First-principles data

1. TiNb₂Ga₂ (P4/mbm, No. 127): DFT-r2SCAN plasma energy ħω_p 3.71 eV, rms band velocity at the Fermi level 3.46 ×10⁵ m/s, product of resistivity and mean free path 13.0 ×10⁻¹⁶ Ω m², lowest free-carrier plasma energy 3.00 eV, maximum plasma frequency 4.83 eV, electrical resistivity times electron mean free path (ρ·λ) for transport along the best axis 7.87 ×10⁻¹⁶ Ω m²
2. Sc₂AuGa₂ (P4/mbm, No. 127): DFT-r2SCAN volume 18.5 Å³/atom
3. C₁₀H₈F₃NO₃S (P2₁, No. 4): r²SCAN+rVV10 magnitude of e²qQ/h at the S site 34.1 MHz, highest S NQR frequency 17.4 MHz
4. HfNb₄Mn₅ (P4/mmm, No. 123): DFT-r2SCAN imaginary part of the dielectric constant due to interband transitions at 0.5 eV 16, imaginary part of the dielectric constant due to interband transitions at 0.75 eV 12, imaginary part of the dielectric constant due to interband transitions at 1 eV 16, imaginary part of the dielectric constant due to interband transitions at 1.25 eV 23, imaginary part of the dielectric constant due to interband transitions at 1.5 eV 32, imaginary part of the dielectric constant due to interband transitions at 2 eV 43